zinc-blende GaAs (space group F-43m), Au on Ga's site by r2SCAN with HSE06 band edges => lowest stable charge state -2 e
[Fe(C2O4)(H2O)4]^+ + C2O4^2- = [Fe(C2O4)2(H2O)2]^- + 2 H2O (aqueous), ligand, in any protonation state: oxalate by ωB97M-V/SMD//B3LYP-D4 with no outer waters (remark: this method missed its lab check; the method's mean absolute error on like measurements is 8.1 log units) => common logarithm of the equilibrium binding constant at 25 °C 20.5, standard free energy of reaction (ΔG°_r, 25 °C) -116.8 kJ/mol
rutile TiO2 with 2 Y_Ti and 1 V_O per 8-f.u. cell, epitaxial (001) film at +2% biaxial strain, lowest in energy of the configurations tested, Imm2 by r2SCAN+rVV10 (remark: not checked against measurements) => avg. bond distance for Ti 1.916 angstrom, minimum Ti bond distance d_min 1.760 angstrom, effective number of neighbours coordinating titanium 4.9, max. Ti displacement from ideal site 0.48 angstrom, avg. bond distance for Y 2.246 angstrom, minimum Y bond distance d_min 2.199 angstrom
clean Co(0001), Ru atom (in C10H9Ru; bonded to 10 C) of reacted RuCp2 (split into C10H9Ru (on Co) and H (on Co)), 1.19 nm⁻² coverage by PBEsol ΔSCF on r2SCAN+rVV10 geometries (remark: its lab check passed, but had no case like this; its calibration, in a metal, may not carry over; other products may be lower; less sure for a transition metal in a compound) => Ru 3d5/2 binding energy (referenced to the Fermi level, calibrated to one measured line) 280.35 eV